Relaxed structures from a DFT study of an N vacancy near the interface of Si3N4 on the polar faces of Al0.25Ga0.75N

They can include metastable forms and reference structures, such as a clean host or a free molecule. Learned potentials proposed many of the starting structures, and made any amorphous part.

A reaction's end (Al20Ga55H23N145Si50, charge +1), relaxed in HSE06:
293
Lattice="11.4786 0 0 -0.4415 11.4701 0 -0.3003 -0.2072 23.7841" pbc="T T T"
H 7.229 10.347 0.024
N 10.198 1.194 0.475
N 0.038 6.621 0.54
N 9.174 4.399 0.681
N 6.986 1.984 0.798
N 3.83 2.714 0.836
N 0.748 3.513 0.839
N 6.083 5.027 0.756
N 2.117 8.903 0.846
N 10.557 9.679 0.824
N 4.308 11.081 0.788
N 8.298 7.371 0.914
N 5.234 8.044 0.908
N 1.633 0.416 0.967
N 3.094 5.809 0.957
N 7.459 10.425 1.004
Ga 8.738 2.497 1.236
Ga 10.132 7.856 1.325
Al 9.241 10.967 1.306
Ga 6.535 0.285 1.433
Ga 3.359 0.896 1.438
Al 0.398 1.676 1.358
Ga 5.684 3.196 1.394
Ga 2.574 4.098 1.449
Ga 10.949 4.867 1.39
Ga 7.828 5.571 1.431
Al 4.758 6.271 1.445
Ga 1.784 7.054 1.37
Al 0.83 10.189 1.42
Ga 6.978 8.633 1.532
Ga 3.894 9.33 1.495
N 8.776 2.531 3.245
N 9.211 10.945 3.226
N 0.344 1.769 3.272
N 10.951 4.857 3.302
N 10.087 7.849 3.288
N 0.846 10.084 3.331
N 6.514 0.222 3.375
N 3.481 0.969 3.385
N 5.65 3.336 3.352
N 2.564 4.069 3.397
N 7.811 5.556 3.357
N 4.814 6.34 3.368
N 1.722 7.124 3.368
N 6.932 8.623 3.441
N 3.884 9.331 3.421
Ga 1.672 0.459 3.899
Ga 10.077 1.256 3.918
Ga 6.985 2.031 3.92
Ga 0.792 3.54 3.949
Ga 9.189 4.301 3.94
Al 3.031 5.843 3.91
Ga 10.527 9.656 3.915
Ga 3.892 2.774 3.975
Al 6.075 5.07 3.968
Ga -0.045 6.618 3.976
Ga 8.311 7.35 3.961
Al 5.202 8.088 4.006
Al 2.126 8.864 3.989
Ga 7.434 10.442 3.953
Ga 4.332 11.155 4.021
N 2.984 5.867 5.844
N 1.673 0.485 5.884
N 10.066 1.256 5.868
N 6.966 1.984 5.896
N 3.878 2.783 5.919
N 0.758 3.58 5.905
N 9.232 4.326 5.895
N 6.085 5.067 5.859
N -0.048 6.58 5.928
N 8.305 7.376 5.901
N 5.173 8.146 5.889
N 2.146 8.872 5.898
N 10.507 9.668 5.874
N 7.39 10.47 5.906
N 4.351 11.15 5.972
Al 6.526 0.239 6.513
Ga 3.446 0.995 6.521
Ga 0.351 1.777 6.503
Ga 8.737 2.529 6.496
Ga 5.649 3.286 6.526
Ga 2.552 4.08 6.51
Al 10.961 4.83 6.51
Ga 7.85 5.577 6.491
Ga 4.754 6.343 6.517
Al 1.702 7.11 6.473
Ga 10.083 7.877 6.497
Ga 6.952 8.661 6.495
Al 3.883 9.388 6.502
Ga 0.807 10.166 6.507
Ga 9.173 10.948 6.495
N 6.507 0.253 8.421
N 8.73 2.542 8.443
N 10.967 4.834 8.413
N 7.796 5.575 8.432
N 1.702 7.121 8.374
N 10.061 7.905 8.439
N 6.915 8.649 8.448
N 3.908 9.364 8.4
N 9.152 10.961 8.443
N 3.416 1.046 8.48
N 0.37 1.765 8.465
N 5.61 3.319 8.491
N 2.592 4.049 8.481
N 4.8 6.349 8.49
N 0.805 10.22 8.515
Al 1.689 0.545 9.019
Ga 9.177 4.345 9.024
Ga -0.061 6.637 9.024
Ga 8.272 7.373 9.012
Al 5.196 8.123 9.041
Ga 2.153 8.877 9.036
Ga 4.288 11.175 9.043
Ga 10.058 1.271 9.062
Ga 6.958 2.033 9.079
Al 3.879 2.797 9.089
Ga 0.818 3.565 9.104
Al 6.08 5.064 9.06
Ga 2.997 5.851 9.105
Ga 10.454 9.695 9.051
Ga 7.38 10.438 9.062
N 1.642 0.563 10.912
N 8.299 7.397 10.928
N 5.161 8.138 10.945
N 10.048 1.324 11.012
N 3.88 2.802 10.998
N 9.188 4.354 10.954
N 6.099 5.036 10.964
N -0.027 6.701 10.962
N 7.38 10.439 11.03
N 4.238 11.098 10.989
N 7.024 2.017 11.057
N 0.804 3.555 11.109
N 2.926 5.914 11.067
N 2.135 8.899 11.064
N 10.431 9.757 11.054
Ga 0.784 10.226 11.245
Ga 10.961 4.916 11.531
Ga 6.436 0.212 11.592
Al 0.325 1.775 11.574
Al 8.778 2.613 11.558
Ga 5.649 3.254 11.629
Ga 7.841 5.635 11.604
Ga 4.756 6.314 11.579
Ga 10.052 7.917 11.586
Ga 6.952 8.623 11.573
Al 3.892 9.339 11.623
Ga 3.42 1 11.654
Al 1.643 7.169 11.717
Ga 9.077 11.064 11.69
Ga 2.59 4.104 11.785
H 3.446 0.993 13.229
H 0.33 1.483 13.151
H 0.232 10.378 13.247
H 0.437 11.12 13.202
N 6.117 0.065 13.439
N 9.016 2.935 13.362
N 10.848 5.242 13.477
N 8.107 5.755 13.523
N 4.987 6.154 13.478
N 9.966 7.848 13.486
N 6.962 8.286 13.464
N 1.353 7.398 13.597
N 3.987 8.793 13.644
N 2.967 4.308 13.663
N 9.057 -0.035 13.77
N 5.599 3.154 13.751
H 6.572 3.428 13.931
H 0.042 4.581 13.891
Si 9.204 4.553 13.943
Si 8.383 7.411 14.024
H 4.269 9.713 14.018
Si -0.233 6.908 14.145
Si 5.467 7.654 14.079
Si 4.564 4.681 14.23
H 0.526 2.612 14.274
H 9.345 10.908 14.283
Si 5.717 1.386 14.517
Si 8.934 1.699 14.54
Si 6.992 11.18 14.485
Si 2.393 8.394 14.565
N 0.624 3.33 14.997
Si 2.221 3.89 15.133
N 7.363 1.382 15.155
N 1.695 0.596 15.326
Si 1.153 10.335 15.31
N 9.273 4.223 15.595
N 10.867 10.459 15.559
N 10.235 1.73 15.69
N 3.418 2.718 15.689
N 8.482 7.844 15.73
N 4.745 0.464 15.793
N 5.715 7.657 15.778
N 6.63 10.177 15.796
N -0.372 6.797 15.889
Si 10.698 3.367 16.023
N 4.707 4.84 15.959
Si 0.027 0.664 16.057
Si 3.108 1.149 16.136
H 9.1 4.98 16.242
N 2.857 7.944 16.177
N 1.961 5.234 16.261
Si 7.067 8.588 16.314
Si 4.556 3.342 16.85
Si 9.815 7.569 16.781
Si 4.45 7.891 16.84
Si 5.327 10.852 16.815
H 6.472 2.084 16.977
Si 0.507 5.728 17.021
N 1.379 9.996 17.022
Si 3.451 5.396 17.081
Si -0.302 10.141 17.242
N 4.311 9.548 17.434
N -0.374 4.173 17.46
N 5.712 2.363 17.599
Si 2.603 9.091 17.63
H 6.843 6.025 17.703
N -0.131 0.281 17.823
N 2.598 1.351 17.757
N 10.309 8.877 17.84
N 9.431 6.393 17.956
N 4.128 6.655 18.019
N 7.104 8.758 18.027
N 6.871 0.116 18.062
N 3.504 3.988 18.058
H 2.112 0.575 18.18
N 0.64 6.721 18.466
H 8.727 2.123 18.602
Si 7.956 5.962 18.665
Si 2.7 2.703 18.793
Si 7.392 10.35 18.763
N 9.678 2.185 18.949
Si 10.086 3.863 18.898
Si 5.901 1.266 19.037
N 8.379 4.398 19.213
Si 10.598 6.485 19.245
Si 10.393 0.664 19.252
N 2.193 8.767 19.318
N 9.005 10.655 19.369
Si 10.121 9.266 19.535
Si 6.528 8.104 19.596
Si 4.312 6.24 19.73
N 4.998 -0.11 19.833
N 1.346 2.993 19.839
N 3.88 2.241 19.936
N 10.963 4.94 19.93
Si 1.63 7.205 19.852
N 5.454 4.867 20.05
N 7.522 6.833 20.11
N 2.594 5.807 20.165
N 9.922 7.736 20.199
N 4.929 7.898 20.172
N 6.666 9.731 20.196
N 6.43 2.451 20.251
Si 7.128 4.026 20.311
N 2.163 0.283 20.37
Si 1.152 4.615 20.485
N -0.002 9.86 20.469
Si 1.746 10.025 20.492
Si 4.921 3.328 20.624
Si 3.794 0.7 20.666
Si 4.809 9.711 20.694
Si 1.149 1.565 20.914
H -0.356 10.698 20.949
N 11.009 0.914 20.989
Si 8.71 7.338 21.338
N 0.714 7.324 21.434
H 0.175 8.187 21.376
N 3.167 9.871 21.579
Si 7.29 10.066 21.792
N 8.396 0.25 22.023
N 7.353 4.305 22.045
N 0.782 4.796 22.193
N 9.557 5.993 22.22
N 8.223 8.711 22.189
H 7.587 0.801 22.328
N 4.086 0.934 22.338
N 4.504 3.625 22.265
N 5.56 10.139 22.285
Si 9.825 1.233 22.374
N 1.673 2.268 22.404
N 10.111 3.009 22.382
H 5.461 6.127 22.383
Si -0.161 6.205 22.51
Si 8.962 4.379 22.695
Si 5.761 4.739 22.785
Si 4.076 10.826 22.829
Si 3.424 2.398 22.903
Si 0.369 3.32 22.9
H 1.891 8.686 23.611
H 10.21 9.452 23.585
H 7.945 7.337 23.689
H 4.959 7.891 23.673

A reaction's end (Al20Ga55H23N145Si50, charge +1), relaxed in HSE06:
293
Lattice="11.4786 0 0 -0.4415 11.4701 0 -0.3003 -0.2072 23.7841" pbc="T T T"
H 7.246 10.339 0.024
N 10.197 1.197 0.472
N 0.041 6.628 0.534
N 9.176 4.405 0.68
N 6.986 1.983 0.801
N 3.83 2.712 0.836
N 0.749 3.519 0.838
N 6.084 5.025 0.759
N 2.118 8.904 0.849
N 10.557 9.682 0.827
N 4.304 11.076 0.779
N 8.3 7.373 0.916
N 5.237 8.043 0.914
N 1.632 0.418 0.964
N 3.096 5.809 0.96
N 7.46 10.424 1.006
Ga 8.738 2.5 1.24
Ga 10.134 7.859 1.329
Al 9.242 10.97 1.312
Ga 6.532 0.282 1.432
Ga 3.358 0.894 1.441
Al 0.399 1.679 1.359
Ga 5.683 3.195 1.4
Ga 10.952 4.872 1.393
Ga 7.829 5.574 1.435
Ga 1.786 7.054 1.375
Al 0.831 10.191 1.425
Ga 2.576 4.098 1.455
Al 4.759 6.271 1.452
Ga 6.98 8.633 1.541
Ga 3.895 9.329 1.5
N 8.779 2.53 3.25
N 9.213 10.948 3.231
N 0.346 1.77 3.273
N 10.954 4.86 3.306
N 10.091 7.85 3.292
N 0.849 10.086 3.334
N 6.515 0.22 3.376
N 3.483 0.968 3.387
N 5.651 3.336 3.357
N 2.566 4.069 3.404
N 7.814 5.557 3.362
N 4.816 6.341 3.375
N 1.724 7.125 3.372
N 6.935 8.623 3.45
N 3.886 9.332 3.425
Ga 1.674 0.46 3.907
Ga 10.082 1.256 3.928
Ga 6.987 2.029 3.925
Ga 9.192 4.301 3.945
Al 3.032 5.843 3.919
Ga 10.531 9.658 3.922
Ga 3.893 2.772 3.984
Ga 0.793 3.538 3.958
Al 6.077 5.07 3.974
Ga -0.042 6.621 3.987
Ga 8.317 7.352 3.97
Al 5.204 8.09 4.015
Al 2.128 8.866 3.996
Ga 7.438 10.445 3.961
Ga 4.333 11.155 4.032
N 1.676 0.486 5.886
N 10.074 1.253 5.88
N 6.97 1.982 5.9
N 3.879 2.779 5.929
N 0.76 3.576 5.915
N 9.237 4.325 5.9
N 6.09 5.066 5.864
N 2.984 5.868 5.854
N -0.044 6.582 5.941
N 8.314 7.378 5.91
N 5.175 8.148 5.898
N 2.149 8.874 5.902
N 10.512 9.67 5.878
N 7.398 10.473 5.914
N 4.352 11.149 5.985
Al 6.53 0.237 6.521
Ga 3.44 0.991 6.541
Ga 0.36 1.77 6.525
Ga 8.743 2.526 6.503
Ga 5.652 3.283 6.531
Ga 2.554 4.079 6.518
Al 10.966 4.829 6.518
Ga 7.856 5.578 6.496
Ga 4.758 6.341 6.52
Al 1.706 7.117 6.491
Ga 10.091 7.887 6.515
Ga 6.958 8.663 6.5
Al 3.88 9.387 6.519
Ga 0.81 10.169 6.522
Ga 9.183 10.944 6.515
N 6.514 0.249 8.429
N 8.735 2.539 8.45
N 10.973 4.832 8.422
N 7.805 5.577 8.437
N 1.708 7.135 8.394
N 3.902 9.361 8.42
N 3.408 1.039 8.504
N 0.382 1.752 8.491
N 5.612 3.315 8.496
N 2.594 4.049 8.489
N 4.805 6.345 8.491
N 10.075 7.922 8.46
N 6.922 8.65 8.452
N 0.811 10.225 8.507
N 9.169 10.954 8.465
Ga 9.182 4.342 9.026
Ga -0.057 6.639 9.028
Ga 8.286 7.379 9.014
Al 5.202 8.118 9.035
Ga 4.291 11.173 9.049
Al 1.686 0.515 9.084
Ga 10.064 1.269 9.08
Ga 6.963 2.029 9.083
Al 3.878 2.793 9.095
Ga 0.823 3.556 9.114
Al 6.087 5.061 9.057
Ga 3.001 5.853 9.104
Ga 2.132 8.904 9.085
Ga 10.496 9.713 9.11
Ga 7.394 10.437 9.07
N 8.316 7.399 10.93
N 5.18 8.122 10.937
N 1.64 0.542 10.985
N 10.046 1.327 11.027
N 3.879 2.8 11.005
N 9.191 4.35 10.957
N 6.107 5.031 10.961
N -0.023 6.698 10.969
N 7.387 10.437 11.039
N 4.242 11.092 10.995
N 7.024 2.012 11.062
N 0.805 3.549 11.117
N 2.935 5.91 11.071
N 2.13 8.913 11.111
N 10.453 9.773 11.113
Ga 10.964 4.91 11.527
Ga 6.439 0.205 11.591
Al 0.323 1.77 11.613
Al 8.776 2.611 11.565
Ga 5.65 3.25 11.622
Ga 7.85 5.637 11.594
Ga 4.766 6.303 11.574
Ga 10.065 7.927 11.592
Ga 6.965 8.621 11.568
Al 3.909 9.323 11.593
Ga 0.779 10.242 11.588
Ga 3.425 0.997 11.671
Al 1.651 7.168 11.69
Ga 9.082 11.068 11.715
Ga 2.587 4.098 11.786
H 0.262 1.53 13.189
H 3.525 1.023 13.254
N 6.096 0.038 13.433
N 8.982 2.947 13.375
H 0.671 10.356 13.394
N 10.847 5.23 13.473
N 8.111 5.769 13.511
N 4.999 6.113 13.481
N 10.001 7.839 13.495
N 6.997 8.275 13.461
N 1.379 7.361 13.604
N 4.082 8.681 13.618
N 5.576 3.133 13.743
N 2.947 4.305 13.67
N 9.031 -0.007 13.778
H 6.549 3.398 13.935
H 0.029 4.557 13.888
Si 9.189 4.562 13.939
Si 8.415 7.412 14.019
H 4.305 9.606 14.02
Si 5.539 7.594 14.078
Si 4.554 4.645 14.229
Si -0.226 6.876 14.151
H 0.482 2.628 14.283
H 9.329 10.953 14.309
Si 5.667 1.364 14.492
Si 8.887 1.713 14.549
Si 2.582 8.138 14.505
H 2.201 9.7 14.501
Si 6.973 11.185 14.48
N 0.589 3.346 15.009
Si 0.908 10.489 15.033
Si 2.197 3.881 15.139
N 7.312 1.384 15.151
N 1.604 0.679 15.333
N 10.701 10.566 15.505
N 9.245 4.272 15.598
N 10.159 1.781 15.736
N 3.393 2.709 15.692
N 8.493 7.846 15.724
N 4.702 0.456 15.775
N 5.737 7.633 15.785
N 6.613 10.171 15.784
N -0.373 6.774 15.887
Si 10.657 3.407 16.028
N 4.703 4.821 15.956
Si -0.045 0.733 16.095
Si 3.062 1.141 16.129
N 2.894 7.866 16.144
H 9.075 5.041 16.232
N 1.958 5.223 16.27
Si 7.074 8.589 16.305
N 1.287 9.869 16.695
Si 4.543 3.324 16.845
Si 9.814 7.55 16.775
Si 5.301 10.853 16.79
Si 4.477 7.88 16.858
H 6.449 2.061 16.957
Si 0.501 5.715 17.025
Si 3.456 5.383 17.081
Si -0.339 10.13 17.136
N 4.256 9.553 17.368
N 11.09 4.179 17.468
Si 2.534 9.101 17.48
N 5.699 2.347 17.588
H 6.837 6.011 17.703
N -0.104 0.256 17.824
N 2.58 1.333 17.76
N 10.302 8.88 17.802
N 6.85 0.107 18.044
N 9.42 6.39 17.956
N 4.144 6.638 18.017
N 7.086 8.759 18.017
N 3.501 3.976 18.058
H 2.022 0.599 18.168
H 8.766 2.106 18.527
N 0.624 6.719 18.452
Si 7.948 5.954 18.667
Si 7.379 10.351 18.749
Si 2.694 2.695 18.792
N 9.69 2.174 18.942
Si 10.083 3.86 18.909
Si 5.892 1.263 19.027
N 8.378 4.393 19.218
Si 10.588 6.484 19.245
N 2.134 8.815 19.201
Si 10.399 0.652 19.256
N 8.998 10.654 19.344
Si 10.121 9.273 19.497
Si 6.523 8.106 19.592
Si 4.311 6.24 19.728
N 4.99 -0.109 19.819
N 1.342 3.003 19.838
Si 1.622 7.232 19.807
N 3.876 2.239 19.932
N 10.959 4.944 19.934
N 5.45 4.866 20.052
N 2.587 5.833 20.143
N 7.516 6.835 20.107
N 6.424 2.447 20.243
N 9.911 7.75 20.178
N 4.919 7.905 20.154
N 6.661 9.735 20.186
Si 7.126 4.018 20.314
N 2.152 0.298 20.356
N -0.01 9.867 20.439
Si 1.735 10.041 20.438
Si 1.152 4.63 20.481
Si 4.917 3.325 20.622
Si 3.786 0.696 20.658
Si 4.8 9.715 20.676
Si 1.142 1.575 20.914
N 11.004 0.915 20.989
H -0.367 10.682 20.953
Si 8.708 7.349 21.33
H 0.165 8.198 21.35
N 0.71 7.338 21.403
N 3.151 9.871 21.534
Si 7.279 10.07 21.785
N 8.389 0.254 22.019
N 7.353 4.303 22.045
N 0.786 4.808 22.189
N 9.558 6.004 22.211
N 8.215 8.717 22.181
H 7.58 0.808 22.317
N 4.073 0.927 22.332
N 4.504 3.619 22.264
N 5.544 10.134 22.27
Si 9.82 1.238 22.376
N 1.67 2.274 22.403
N 10.113 3.016 22.379
H 5.459 6.121 22.383
Si -0.157 6.218 22.5
Si 8.964 4.387 22.694
Si 5.76 4.734 22.789
Si 4.061 10.818 22.817
Si 3.421 2.394 22.904
Si 0.371 3.33 22.9
H 1.889 8.687 23.614
H 10.212 9.456 23.589
H 7.946 7.338 23.692
H 4.963 7.89 23.679
